First-principles data

We ran r2SCAN ΔSCF on r2SCAN+rVV10 geometries on a surface Al atom (bonded to 5 O; 1.4 Å below the adsorbate-free surface's top heavy atom) beside intact adsorbed BBr3 on hydroxylated α-Al2O3(0001), with 15.3 bridging OH per nm² (coverage 0.73 per nm²) (remark: its lab check passed, but had no case like this; its calibration, in a metal, may not carry over; a bond of the surface opens) and found that its aluminum 2p3/2 ionisation energy referred to the adsorbate-free surface's vacuum level after calibration against a single measured line is 77.97 eV.